DFT results

Q: What does transition-state theory on PBEsol give for an adsorbed Al monomer at a type-B step (triangular microfacet) on Pd(111) (remark: the same calculation in r2SCAN+rVV10 missed its lab check on barriers; the adatom is metastable, as it's lower once it enters or rearranges the surface; the program warned about an electronic state)?
A: The interlayer mass-transport rate per path, hopping mechanism, downward, at 25 °C is 73 s⁻¹, the interlayer mass-transport rate per path, hopping mechanism, downward, at 100 °C is 11000 s⁻¹, the interlayer mass-transport rate per path, hopping mechanism, downward, at 250 °C is 3.3e+06 s⁻¹ and the interlayer mass-transport rate per path, hopping mechanism, downward, at 400 °C is 7.7e+07 s⁻¹.

Q: What does transition-state theory on RPBE with r²SCAN+rVV10's prefactor give for an adsorbed Ni monomer at a type-B step (triangular microfacet) on Ag(111) (remark: the same calculation in r2SCAN+rVV10 missed its lab check on barriers)?
A: The interlayer mass-transport rate per path, hopping mechanism, downward, at 25 °C is 160000 s⁻¹, the interlayer mass-transport rate per path, hopping mechanism, downward, at 100 °C is 4.3e+06 s⁻¹, the interlayer mass-transport rate per path, hopping mechanism, downward, at 250 °C is 1.9e+08 s⁻¹ and the interlayer mass-transport rate per path, hopping mechanism, downward, at 400 °C is 1.5e+09 s⁻¹.

Task: estimate the transition-state theory on PBEsol with r²SCAN+rVV10's prefactor result for an isolated Ni adatom at the A step of stepped Cu(111) (square microfacet) (remark: the same calculation in r2SCAN+rVV10 missed its lab check on barriers).
Answer: interlayer mass-transport rate per path, hopping mechanism, downward, at 25 °C 0.0050 s⁻¹, interlayer mass-transport rate per path, hopping mechanism, downward, at 100 °C 4.4 s⁻¹, interlayer mass-transport rate per path, hopping mechanism, downward, at 250 °C 10000 s⁻¹ and interlayer mass-transport rate per path, hopping mechanism, downward, at 400 °C 750000 s⁻¹

Task: estimate the transition-state theory on PBEsol with r²SCAN+rVV10's prefactor result for an adsorbed In monomer at a type-B step (triangular microfacet) on Al(111) (remark: the same calculation in r2SCAN+rVV10 missed its lab check on barriers).
Answer: interlayer mass-transport rate per path, hopping mechanism, downward, at 25 °C 1.2e+09 s⁻¹, interlayer mass-transport rate per path, hopping mechanism, downward, at 100 °C 4.2e+09 s⁻¹ and interlayer mass-transport rate per path, hopping mechanism, downward, at 250 °C 1.7e+10 s⁻¹